Crystal & Space group & Functional & Remark & Enthalpy of formation [eV per atom] & lab value \\
\hline
Ag2SiS3 & Cmc21 & PBEsol & - & -0.4 & - \\
MgLa2SiO6 & C2/m & PBEsol & - & -3.3 & - \\
Ag1 I4 In1 & I-4 & PBEsol & - & -0.6 & - \\
Ga1 Pd1 Rh1 Ti1 & I-4m2 & HSE06 & - & -1.0 & - \\
CaScSe2 & R-3m & r2SCAN+SOC & - & -2.0 & - \\
Cu1 In1 Se3 Zn1 & Cm & HSE06 & - & -0.7 & - \\
Ag1 O4 Re1 & I-4 & AM05 & doubtful: it includes the strain energy of another functional's geometry & -1.2 & Ag1 O4 Re1 (I41/a): formation enthalpy -176 kcal/mol, or -1.27 eV/atom (298 K) \\
Al2 Pt1 Ru1 & P4/mmm & r2SCAN+SOC & - & -1.0 & - \\
HgCN2 & P21/c & PET-OMat-S (machine-learned potential) & doubtful: it includes the strain energy of another functional's geometry & 0.4 & HgCN2 (phase not stated): formation enthalpy 276 kJ/mol (298 K) \\
Ag1 Cd1 Cu1 & I4mm & LDA & - & 0.0 & - \\
Au1 Ba2 Cu1 & Amm2 & OFR2 & doubtful: it includes the strain energy of another functional's geometry & -0.4 & - \\
Al1 Pt1 S2 & R-3m & PET-OMAD-S (machine-learned potential) & - & -0.5 & - \\